Formula & Space group & Case & Theory & Remark & Result \\
\hline
Sb atom dissolved interstitially in amorphous Zr$_{41}$Si$_{11}$N$_{48}$ & - & atom relaxed after insertion at the largest voids, unweighted mean over sites & r²SCAN & this method missed its lab check; a learned potential made the glass; single hops understate the barrier to diffusion & barrier of the easiest single hop 1.36 eV; solution energy at the easiest hop's saddle (against bulk Sb) 2.14 eV \\
short-circuited Mo(110)/ZrO$_2$(001)/Mo(110) capacitor with a polar Pca2_1 film & - & 8 cation planes thick, bcc Mo strained to fit the film, abrupt single-domain model, polarization counted from cubic fluorite, with 1/2 N added for each outermost cation at its top interface, at the top electrode & RPBE on r²SCAN+rVV10 geometries & the same calculation in r2SCAN+rVV10 missed its lab check; includes any change in the interface's bonding & change in the electron barrier on polarization switching (pointing away from the electrode minus toward it) 0.59 eV \\
initially clean buckled-dimer Si(100)-p(2×2) with 10.2 Cl atoms added per nm² & - & one impact of a neutral 15 eV Ar atom, vertical incidence, aimed 0.1 Å from the highest Si, line passing 1.85 Å from an Cl at z = +1.0 Å and 0.10 Å from an Si at z = 0 (z up from the top), slab 0 K, at the projectile's peak force & r²SCAN molecular dynamics & one trajectory, not a mean & force on the projectile 19.1 eV/Å; distance from the projectile to the nearest Si atom 1.80 Å; depth of the projectile (below the host's highest atom, negative above it) -1.69 Å; kinetic energy of the projectile 2.50 eV \\
a-Ga-Zn-O (cation ratio Ga:Zn = 5:1) & - & Ga atom (bonded to 4 O at 1.81 to 1.92 Å), defect-free, melt-quenched sample 5 & LAK on r²SCAN geometries & such values missed their lab check; a learned potential made the glass & quadrupole coupling C_Q of ⁷¹Ga 17.5 MHz \\
ZnEt2 adsorbed on β-Si3N4(10-10) with 4.5 NH2 and 4.5 NH per nm² & - & not dissociated, surface concentration 0.76E14 cm-2 & r²SCAN+rVV10 & - & net Bader charge on the adsorbate -0.10 e; vacuum level shift on adsorption 0.19 eV \\
SiH$_2$I$_2$* → SiHI$_2$* + H* step on Si-terminated NbSi$_2$(10$\bar{1}$2) at a CH$_3$O precoverage of 7.8 nm⁻² & - & slab area 1.53 × 10⁻¹⁴ cm² per cell & rev-vdW-DF2 & this method missed its lab check on clean surfaces' barriers; the surface itself rearranges; includes a transfer of charge that depends on the cell, and is probably overstated; the barrier may be too high, as the path starts above the reactants' lowest state; the layer rearranges into a higher form than its reference, and a lower one may exist; the barrier may be too low, as DFT didn't follow the whole path & reverse activation barrier from the separately adsorbed products 1.07 eV \\
Mg$_3$CdTe$_4$ & #215 & $\mathrm{As_{Cd}}$ defect, alloy with an ordered atomic arrangement & DD-RSH-CAM & - & zero phonon line (hole capture at charge 0) 1.89 eV; relaxation energy (hole capture at charge 0) 0.95 eV; mean phonon energy (hole capture at charge 0) 17 meV; lower bound on the Huang Rhys factor (hole capture at charge 0) 55.1; classical barrier to nonradiative capture (hole capture at charge 0) 0.23 eV; emission peak if radiative (hole capture at charge 0) 0.94 eV \\
lone Au adatom on stepped Hf(0001) at the B step (triangular microfacet) & - & - & transition-state theory on r²SCAN+rVV10 with PBEsol's prefactor & this method missed its lab check on barriers; the program warned about an electronic state; the slab's magnetism may be an artefact; the prefactor is assumed, and may be tenfold off & rate per path of descending the step by exchange (25 °C) 9.4 s⁻¹; rate per path of descending the step by exchange (100 °C) 1600 s⁻¹; rate per path of descending the step by exchange (250 °C) 590000 s⁻¹; rate per path of descending the step by exchange (400 °C) 1.5e+07 s⁻¹ \\
transition state of the gas-phase ligand exchange VOCl3 + SiH3N(CH3)2 → VO(N(CH3)2)Cl2 + SiH3Cl & - & S = 0 pathway & ωB97X-D3(BJ) & - & Si-Cl distance (forming bond) 2.19 Å; Si-Cl Mayer bond order (forming bond) 0.78 \\
zinc-blende GaAs & #216 & $\mathrm{W_{i}}$ defect, charge +2, spin 1, about C3v symmetry, nucleus: Ga with 4 As at 2.44 to 2.48 Å, 4.72 Å from the atom with the most spin, mean of 6 alike & r²SCAN on HSE06 geometries & the isotropic part lacks core polarization; in a test radical the isotropic part was over 25% off the all-electron value & isotropic ⁶⁹Ga hyperfine coupling a 8.59 MHz; axial ⁶⁹Ga hyperfine coupling b (A∥ = a + 2b) 0.93 MHz \\
monoclinic ZrO2 & P21/c & C on O's site next to Sr on Zr's site, charge -1, spin 1/2, on the O site with 3 Zr at a mean 2.09 Å, about C1 symmetry, nucleus: Zr with 6 O at 2.04 to 2.32 Å and 1 C at 2.27 Å, 2.27 Å from the atom with the most spin & DD-PBE0 on HSE06 geometries & the sign means little, as η is near 1 & quadrupole coupling eQVzz/h of ⁹¹Zr 30.0 MHz \\
clean Si(111)-2×2 adatom surface & - & neutral S atom on Si's site, slab model with a 1.54 nm² lateral cell & rev-vdW-DF2//r²SCAN+rVV10 & r2SCAN+rVV10 missed its lab check; includes a rearrangement of the surface; the dopant has lost some of that site's bonds & segregation energy from the sixth atomic layer to an adatom's place (negative if favourable) -1.70 eV \\